Simulation summary

At the DFT-PBE level, Co₃Ni₂Si₁₀ in Immm shows a lattice constant a of 3.797 angstrom, a lattice constant b of 5.380 angstrom, a unit cell dimension c of 19.01 angstrom, a volumetric mass density of 4.919 g/cc, an average nearest-neighbor distance of 2.315 angstrom and a shortest bond length from Co to its first coordination sphere of 2.308 angstrom.
According to DFT-r2SCAN, HfTaNbZrO₈ in Cmm2 (+1% [100] uniaxial strain) has a lattice constant a of 6.925 angstrom, a lattice constant b of 6.879 angstrom, a unit cell dimension c of 6.233 angstrom, a volumetric mass density of 7.511 g/cc, an average nearest-neighbor distance of 2.036 angstrom and a shortest bond length from Ta to its first coordination sphere of 2.011 angstrom.